First-principles data

Formula & Space group & Method & RPA total energy of the rutile-type polymorph relative to this structure [meV/atom] & abs(E_RPA − E_RPA(rutile-type)) [meV/atom] \\
\hline
AuGa2 & Fm-3m & the RPA on a second structure type (on r²SCAN's orbitals) & 190 & 190 \\